DFT results

bare monoclinic HfO2(001), C atom (in CHO2; bonded to H and 2 O) of reacted HCOOH (split into CHO2 (on Hf) and H (on O)), coverage 0.95 per nm² / r2SCAN ΔSCF on r2SCAN+rVV10 geometries (remark: not checked against measurements; the surface is metastable, as it has a lower form; other products may be lower) / ΔE_IS(C 1s) relative to C bonded to H and 2 O in gaseous HCOOH: 1.42 eV